anation of [Al(H2O)6]³⁺ by NO2⁻ in aqueous medium to yield [Al(NO2)(H2O)5]²⁺ and H2O, ligand, in any protonation state: nitrite; ωB97M-V/C-PCM//B3LYP-D4 with no outer waters (remark: the same calculation in ωB97M-V/SMD missed its lab check); log10 of the binding constant at 25 °C 12.4
reaction of [Hg(H2O)6]²⁺ with C3H3N2⁻ in water to give [Hg(C3H4N2)(OH)(H2O)]⁺ and 4 H2O, ligand, in any protonation state: imidazole; ωB97M-V/SMD//B3LYP-D4 with no outer waters (remark: this method missed its lab check; the method's mean absolute error on like measurements is 8.1 log units); log10 of the binding constant at 25 °C 29.7; standard Gibbs energy of reaction at 25 °C -169.6 kJ/mol
ligand substitution reaction [In(H2O)6]³⁺ + C5H5N → [In(C5H5N)(H2O)5]³⁺ + H2O in water, ligand, in any protonation state: pyridine; ωB97M-V/SMD//B3LYP-D4 with 12 explicit outer waters (remark: this method missed its lab check; the method's mean absolute error on like measurements is 1.8 log units); log10 of the binding constant at 25 °C 5.7; standard Gibbs energy of reaction at 25 °C -32.7 kJ/mol
the aqueous equilibrium [InCl4(H2O)2]⁻ + Cl⁻ ⇌ [InCl5(H2O)]²⁻ + H2O; PBE0-D3(BJ)/SMD//B3LYP-D4 with 12 explicit outer waters (remark: the same calculation in ωB97M-V/SMD missed its lab check; the method's mean absolute error on like measurements is 2.2 log units); log10 of the binding constant at 25 °C -5.9
[Ru(H2O)6]3+ + C5H10NO2S- = [Ru(C5H10NO2S)(H2O)3]2+ + 3 H2O (aqueous), ligand, in any protonation state: L-methioninate; PBE0-D3(BJ)/SMD//B3LYP-D4 with 12 explicit outer waters (remark: the same calculation in ωB97M-V/SMD missed its lab check; the method's mean absolute error on like measurements is 2.2 log units); log10 of the binding constant at 25 °C 24.1
[Fe(H2O)6]²⁺ + C2O4²⁻ = [Fe(C2O4)(H2O)4] + 2 H2O (aqueous), ligand, in any protonation state: oxalate; r²SCAN-D4/SMD//B3LYP-D4 with 12 explicit outer waters (remark: the same calculation in ωB97M-V/SMD missed its lab check; the method's mean absolute error on like measurements is 1.9 log units); log10 of the binding constant at 25 °C 6.7
the aqueous equilibrium [Al(H2O)6]³⁺ + C6H5O3⁻ ⇌ [Al(C6H5O3)(H2O)4]²⁺ + 2 H2O, ligand, in any protonation state: maltolate; PBE0-D3(BJ)/SMD//B3LYP-D4 with no outer waters (remark: the same calculation in ωB97M-V/SMD missed its lab check; the method's mean absolute error on like measurements is 8.8 log units); log10 of the binding constant at 25 °C 24.9
the aqueous equilibrium [Cu(NH3)3]⁺ + NH3 ⇌ [Cu(NH3)4]⁺; r²SCAN-D4/SMD//B3LYP-D4 with no outer waters (remark: the same calculation in ωB97M-V/SMD missed its lab check; the method's mean absolute error on like measurements is 8.8 log units); log10 of the binding constant at 25 °C -1.1
binding of the H3SiO4⁻ anion to [Al(H3SiO4)(H2O)5]²⁺ yielding [Al(H3SiO4)2(H2O)4]⁺ + H2O in water, ligand, in any protonation state: silicate; ωB97M-V/SMD//B3LYP-D4 with 12 explicit outer waters (remark: this method missed its lab check; the method's mean absolute error on like measurements is 1.8 log units); log10 of the binding constant at 25 °C 4.5; standard Gibbs energy of reaction at 25 °C -25.7 kJ/mol
the aqueous equilibrium [Cd(H2O)7]²⁺ + NO3⁻ ⇌ [Cd(NO3)(H2O)5]⁺ + 2 H2O, ligand, in any protonation state: nitrate; ωB97M-V/SMD//B3LYP-D4 with no outer waters (remark: this method missed its lab check; the method's mean absolute error on like measurements is 8.1 log units); log10 of the binding constant at 25 °C 3.6; standard Gibbs energy of reaction at 25 °C -20.4 kJ/mol
F⁻ coordination to aqueous [CeF(H2O)7]²⁺ forming [CeF2(H2O)6]⁺ and releasing H2O; PBE0-D3(BJ)/SMD//B3LYP-D4 with no outer waters (remark: the same calculation in ωB97M-V/SMD missed its lab check; the method's mean absolute error on like measurements is 8.8 log units); log10 of the binding constant at 25 °C 15.3
reaction of [Ru(H2O)6]²⁺ with C5H7O2⁻ in water to give [Ru(C5H7O2)(H2O)4]⁺ and 2 H2O, ligand, in any protonation state: acetylacetonate; r²SCAN-D4/SMD//B3LYP-D4 with no outer waters (remark: the same calculation in ωB97M-V/SMD missed its lab check; the method's mean absolute error on like measurements is 8.8 log units; a structure keeps a stray imaginary mode); log10 of the binding constant at 25 °C 23.2
Cu(H2O)4+ + HS- = Cu(HS)(H2O) + 3 H2O (in aqueous solution), ligand, in any protonation state: sulfide; ωB97M-V/C-PCM//B3LYP-D4 with no outer waters (remark: the same calculation in ωB97M-V/SMD missed its lab check); log10 of the binding constant at 25 °C 15.6
reaction of [Ni(H2O)6]²⁺ with SO3²⁻ in water to give [Ni(SO3)(H2O)5] and H2O, ligand, in any protonation state: sulfite; r²SCAN-D4/SMD//B3LYP-D4 with 12 explicit outer waters (remark: the same calculation in ωB97M-V/SMD missed its lab check; the method's mean absolute error on like measurements is 1.9 log units); log10 of the binding constant at 25 °C 7.6
[ZrF5(H2O)]⁻ + F⁻ = [ZrF6]²⁻ + H2O (aqueous); PBE0-D3(BJ)/SMD//B3LYP-D4 with no outer waters (remark: the same calculation in ωB97M-V/SMD missed its lab check; the method's mean absolute error on like measurements is 8.8 log units); log10 of the binding constant at 25 °C 16.0
reaction [CoCl2(H2O)4]⁺ + Cl⁻ ⇌ [CoCl3(H2O)3] + H2O in aqueous solution; r²SCAN-D4/SMD//B3LYP-D4 with no outer waters (remark: the same calculation in ωB97M-V/SMD missed its lab check; the method's mean absolute error on like measurements is 8.8 log units; a closed shell was kept, though an open one is lower); log10 of the binding constant at 25 °C 10.3
reaction of [Hg(H2O)6]²⁺ with C2H3O2⁻ in water to give [Hg(C2H3O2)(H2O)3]⁺ and 3 H2O, ligand, in any protonation state: acetate; DLPNO-CCSD(T)/CBS//B3LYP-D4 plus ωB97M-V/SMD solvation with no outer waters (remark: the same calculation in ωB97M-V/SMD missed its lab check; the method's mean absolute error on like measurements is 9.5 log units); log10 of the binding constant at 25 °C 14.2
the aqueous equilibrium [Ce(H2O)8]³⁺ + C2H3O2⁻ ⇌ [Ce(C2H3O2)(H2O)7]²⁺ + H2O, ligand, in any protonation state: acetate; ωB97M-V/SMD//B3LYP-D4 with 12 explicit outer waters (remark: this method missed its lab check; the method's mean absolute error on like measurements is 1.8 log units); log10 of the binding constant at 25 °C 2.9; standard Gibbs energy of reaction at 25 °C -16.6 kJ/mol
the aqueous equilibrium [Fe(C6H4O2)(H2O)4]⁺ + C6H4O2²⁻ ⇌ [Fe(C6H4O2)2(H2O)2]⁻ + 2 H2O, ligand, in any protonation state: catecholate; ωB97M-V/SMD//B3LYP-D4 with 12 explicit outer waters (remark: this method missed its lab check; the method's mean absolute error on like measurements is 1.8 log units; a ligand is largely a radical, so the oxidation state is only formal); log10 of the binding constant at 25 °C 20.3; standard Gibbs energy of reaction at 25 °C -115.8 kJ/mol
the aqueous equilibrium [Co(H2O)6]²⁺ + SO4²⁻ ⇌ [Co(SO4)(H2O)5] + H2O, ligand, in any protonation state: sulfate; r²SCAN-D4/SMD//B3LYP-D4 with 12 explicit outer waters (remark: the same calculation in ωB97M-V/SMD missed its lab check; the method's mean absolute error on like measurements is 1.9 log units); log10 of the binding constant at 25 °C 6.0
reaction of [Cd(H2O)7]²⁺ with HO2⁻ in water to give [Cd(HO2)(H2O)5]⁺ and 2 H2O, ligand, in any protonation state: peroxide; r²SCAN-D4/SMD//B3LYP-D4 with 12 explicit outer waters (remark: the same calculation in ωB97M-V/SMD missed its lab check; the method's mean absolute error on like measurements is 1.9 log units); log10 of the binding constant at 25 °C 3.9
reaction [Fe(CN)2(H2O)4] + CN⁻ ⇌ [Fe(CN)3(H2O)3]⁻ + H2O in aqueous solution, ligand, in any protonation state: cyanide; ωB97M-V/SMD//B3LYP-D4 with 12 explicit outer waters (remark: this method missed its lab check; the method's mean absolute error on like measurements is 1.8 log units; a species may have a lower form); log10 of the binding constant at 25 °C 3.7; standard Gibbs energy of reaction at 25 °C -21.1 kJ/mol
aqueous-phase reaction [Cu(H2O)6]²⁺ + C3H4N2 → [Cu(C3H4N2)(H2O)4]²⁺ + 2 H2O, ligand, in any protonation state: imidazole; ωB97M-V/SMD//B3LYP-D4 with 12 explicit outer waters (remark: this method missed its lab check; the method's mean absolute error on like measurements is 1.8 log units); log10 of the binding constant at 25 °C 5.6; standard Gibbs energy of reaction at 25 °C -31.7 kJ/mol
Cl⁻ coordination to aqueous [Fe(H2O)6]²⁺ forming [FeCl(H2O)5]⁺ and releasing H2O; PBE0-D3(BJ)/SMD//B3LYP-D4 with 12 explicit outer waters (remark: the same calculation in ωB97M-V/SMD missed its lab check; the method's mean absolute error on like measurements is 2.2 log units); log10 of the binding constant at 25 °C -0.7
ligand substitution reaction [Ru(H2O)6]³⁺ + C2H3N3 → [Ru(C2H3N3)(H2O)5]³⁺ + H2O in water, ligand, in any protonation state: 1,2,4-triazole; ωB97M-V/SMD//B3LYP-D4 with 12 explicit outer waters (remark: this method missed its lab check; the method's mean absolute error on like measurements is 1.8 log units); log10 of the binding constant at 25 °C 6.7; standard Gibbs energy of reaction at 25 °C -38.3 kJ/mol
[CdF3(H2O)3]⁻ + F⁻ = [CdF4(H2O)2]²⁻ + H2O (aqueous); ωB97M-V/SMD//B3LYP-D4 with 12 explicit outer waters (remark: this method missed its lab check; the method's mean absolute error on like measurements is 1.8 log units); log10 of the binding constant at 25 °C -3.2; standard Gibbs energy of reaction at 25 °C 18.0 kJ/mol
aqueous-phase conversion of [Al(H2O)6]³⁺ to [Al(C7H4O3)(H2O)4]⁺ by uptake of C7H4O3²⁻ and loss of 2 H2O, ligand, in any protonation state: salicylate; LC-ωPBE-D3(BJ)/SMD//B3LYP-D4 with no outer waters (remark: the same calculation in ωB97M-V/SMD missed its lab check; the method's mean absolute error on like measurements is 8.8 log units); log10 of the binding constant at 25 °C 35.0
inner-sphere complex formation in water ([Co(H2O)6]³⁺ + F⁻ ⇌ [CoF(H2O)5]²⁺ + H2O); ωB97M-V/SMD//B3LYP-D4 with no outer waters (remark: this method missed its lab check; the method's mean absolute error on like measurements is 8.1 log units); log10 of the binding constant at 25 °C 22.7; standard Gibbs energy of reaction at 25 °C -129.5 kJ/mol
reaction of [Cu(H2O)6]²⁺ with C4H4NO2⁻ in water to give [Cu(C4H4NO2)(H2O)4]⁺ and 2 H2O, ligand, in any protonation state: succinimidate; ωB97M-V/SMD//B3LYP-D4 with no outer waters (remark: this method missed its lab check; the method's mean absolute error on like measurements is 8.1 log units); log10 of the binding constant at 25 °C 13.4; standard Gibbs energy of reaction at 25 °C -76.3 kJ/mol
aqueous equilibrium [Co(H2O)6]³⁺ + C2H4O7P2⁴⁻ ⇌ [Co(C2H4O7P2)(H2O)3]⁻ + 3 H2O, ligand, in any protonation state: 1-hydroxyethane-1,1-diphosphonate; r²SCAN-D4/SMD//B3LYP-D4 with 12 explicit outer waters (remark: the same calculation in ωB97M-V/SMD missed its lab check; the method's mean absolute error on like measurements is 1.9 log units; a ligand is largely a radical, so the oxidation state is only formal); log10 of the binding constant at 25 °C 20.6
aqueous equilibrium [Zr(H2O)8]⁴⁺ + F⁻ ⇌ [ZrF(H2O)7]³⁺ + H2O; LC-ωPBE-D3(BJ)/SMD//B3LYP-D4 with no outer waters (remark: the same calculation in ωB97M-V/SMD missed its lab check; the method's mean absolute error on like measurements is 8.8 log units); log10 of the binding constant at 25 °C 26.3
binding of the CH2N5⁻ anion to [Co(H2O)6]²⁺ yielding [Co(CH2N5)(H2O)5]⁺ + H2O in water, ligand, in any protonation state: 5-aminotetrazolate; ωB97M-V/SMD//B3LYP-D4 with 12 explicit outer waters (remark: this method missed its lab check; the method's mean absolute error on like measurements is 1.8 log units); log10 of the binding constant at 25 °C 6.2; standard Gibbs energy of reaction at 25 °C -35.5 kJ/mol